Computed values

| Formula | Case | Method | Remark | Harmonic wavenumber [cm^-1] |
|---|---|---|---|---|
| Q³ α-cristobalite SiO2(101) surface (4.9 SiOH nm⁻²) | loss peak (mostly the O-H stretch of weakly hydrogen-bonded OH bonded to Si; the higher in wavenumber of 2 such) in the infrared difference spectrum (after less before, reacting groups only, field normal to the surface, 20 cm-1 line width) of the step O-H* + SiMe2(NMe2)2 → O-SiMe2(NMe2)* + HNMe2, 1.6 nm² cell | r2SCAN+rVV10 | such values missed their lab check in r2SCAN+rVV10; the product may have lower forms | 3773 |